Calculated properties

GGA-PBE predicts that cubic cobalt metal [Fm-3m, cubic] has a lattice constant a of 3.520 Å. As measured, it has a = 3.55 Å (fcc, 298 K).